Calculated properties

Si(100)-(2×1) fully covered by NH2–Si–Si–H dimers, all oriented the same way within the row, etch step (*Si)2(*SiH)Si(NH2) + HCl(g) → (*Si)2SiCl(NH2) + *SiH2 (HCl breaking the Si-Si dimer bond), periodic slab with a lateral area of 1.18 nm² / RPBE//r2SCAN+rVV10 (remark: not checked against measurements; a proton is already shared or passed in the adsorbed state) / E_ads = E(surface + reactant) − E(surface) − E(reactant) -0.26 eV
first intermediate in the aqueous cleavage of the Si-O bond of Si(CH2OH)(OH)2-OSiH3 (a cluster model of a low-k film or a silane's monolayer) by H3PO4, 3 further explicit waters, etchant at 1 mol/L, associative path; at this point: adduct / ωB97M-V/SMD//B3LYP-D4 / Wiberg bond index of the Si–O bond to the leaving group 0.57 / IAO net charge q(Si) of the central atom 1.75 e / IAO charge on the leaving O -1.03 e
the gas-phase oxidative addition MoBr4 + CH3OH → MoH(CH3O)Br4 / ωB97M-V//ωB97X-D3(BJ) (remark: this method missed its lab check on activation energies; spin-contaminated) / enthalpic barrier at 298 K from infinitely separated reactants along the singlet reaction path 210.4 kJ mol⁻¹
SiH(NMe2)3 adsorbed on fluorinated anatase TiO2(101), with 5.2 terminal F and 5.2 bridging F per nm², coverage 0.86 per nm², reacted: SiC6H19N3F (with F from the surface, unbound), 1 Si-H bond opened and 1 N-H bond formed / r2SCAN+rVV10 (remark: not checked against measurements; electrons probably enter the slab's conduction band, so it's sensitive to the cell and method; other products may be lower) / energy change on reactive adsorption of the gas-phase molecule (negative if exothermic) -2.71 eV
(0001) face of β-Si3N4 with 6.0 × 10¹⁴ NH2/cm² and 6.0 × 10¹⁴ NH/cm², one impact of a neutral 25 eV Ar atom, θ = 0°, aim point 0.1 Å from the topmost Si atom, impact parameters 0.52 Å to H at 0.9 Å above the top and 0.98 Å to N at the top, T = 0 K, depth positive below the host's topmost atom and negative above / r2SCAN molecular dynamics (remark: one trajectory, not a mean) / ΔE_pot(t = 1.2 fs) -0.01 eV / ΔE_pot(t = 7.1 fs) 0.04 eV / ΔE_pot(t = 13 fs) 0.72 eV / ΔE_pot(t = 19 fs) 3.59 eV / ΔE_pot(t = 25.7 fs) 5.87 eV / ΔE_pot(t = 34 fs) 6.65 eV
aqueous [HfF4(H2O)4], dodecahedral, singlet / ωB97M-V/SMD//B3LYP-D4 with 12 explicit outer waters / combined IAO charge of all outer-sphere H2O molecules 0.11 e
amorphous 4:2:3 indium-gallium-zinc oxide, O atom (bonded to 2 In and 1 Zn; 2.99 Å from the defect) at an O vacancy with one H 3.4 Å away (charge -1; as H on metal; the missing O was bonded to 1 In, 1 Ga and 2 Zn; the metals nearest to the vacant site are In at 1.4 Å, In at 2.1 Å, In at 2.1 Å, Zn at 3.0 Å and Ga at 3.4 Å) / r2SCAN meta-GGA (remark: such values missed their lab check; a learned potential made the glass; metals trap two of the electrons, and in HSE06 such forms are almost never as stable as charge +1) / ¹⁷O quadrupole coupling constant (C_Q) 6.26 MHz / η_Q 0.34
wurtzite gallium(III) nitride, Be–Fe defect pair (Be(i)–Fe(Ga)), global-minimum configuration found for each charge state / r2SCAN meta-GGA (remark: not checked against measurements) / (+/2+) level relative to the valence band maximum 0.86 eV / pressure coefficient of the (+2/+1) charge transition level with respect to the valence band edge -7 meV/GPa / pressure coefficient of the depth of the (+2/+1) charge transition level below the conduction band edge 43 meV/GPa
amorphous oxide of In and Ga in the atomic ratio 2:1, O atom (of a hydroxyl; neighbours In at 2.17 Å (which has 6 O), In at 2.20 Å (6 O), In at 2.27 Å (6 O); H at 0.974 Å; 0.97 Å from the defect) at an O vacancy holding two H (charge +2; as one H on metal and a hydroxyl; the missing O was bonded to 1 In and 2 Ga; nearest metals Ga at 2.0 Å, Ga at 2.1 Å, In at 2.4 Å, In at 3.0 Å and Ga at 3.7 Å) / r2SCAN meta-GGA (remark: such values missed their lab check; a learned potential made the glass) / ¹⁷O quadrupole coupling constant (C_Q) -5.56 MHz / η_Q 0.39
zinc(II) oxide in P6_3mc, #186, hexagonal wurtzite, hydrostatic pressure held at 4 GPa, shear in the (0001)[1-100] system, other stresses kept at their hydrostatic values, stress and strain zeroed after pressurization / RPBE (remark: not checked against measurements) / ideal shear strength (first maximum of the true stress) 7.54 GPa / γ_eng at τ_peak 33.4 %
A-type lanthana, vacancy–Hf defect pair (V(La)–Hf(La)), charge -3, spin 1/2, about C1 symmetry, nucleus: La with 7 O at 2.32 to 2.76 Å, 3.86 Å from the atom with the most spin / PBEsol on HSE06 geometries (remark: not fully relaxed; probably depends on the cell's size; the isotropic part lacks core polarization) / isotropic hyperfine constant a_iso of ¹³⁹La 20.9 MHz / ¹³⁹La dipolar hyperfine term A_dip (A∥ = A_iso + 2A_dip) -0.38 MHz
pristine β-Ga2O3(010), surface O atom (bonded to 2 Ga, and to Si of the adsorbate; level with the adsorbate-free surface's top heavy atom) beside reacted SiH4 (split into SiH3 (on O) and H (on Ga)), at a coverage of 0.73/nm² / HSE06 ΔSCF on r2SCAN+rVV10 geometries (remark: its lab check passed, but had no case like this; the surface is metastable, as it has a lower form; other products may be lower) / O 1s core ionization energy (relative to the vacuum level of the surface with no adsorbate, calibrated using one experimental peak) 537.35 eV / oxygen 1s core-electron binding energy shift (ΔCEBE) from the same level in the substrate 1.06 eV